Task: estimate the PET-MAD result for SrCaP2 (P-62m) (temperature: 1200).
Answer: CTE anisotropy Δα (max − min over a, b and c) between 300 K and 1200 K, from MD using a universal MLIP 4.8 ppm/°C